First-principles data

Compound, Case, Functional, Remark, Smallest bonded O–Al distance [Å], Largest bond length d(O–Al) [Å], H-to-acceptor distance in the hydrogen bond received from oxygen [Å]
am-Al2O3 with a surface OH concentration of 7.2 per nm², "surface O atom (bonded to 3 Al; accepting an H bond from O; 2.9 Å below the adsorbate-free surface's top heavy atom) beside intact adsorbed GaCl3, coverage 0.90 per nm²", r²SCAN+rVV10, "one small patch, and a learned potential made the glass; the surface is metastable, as it has a lower form; a bond of the surface opens", 1.78, 1.93, 1.68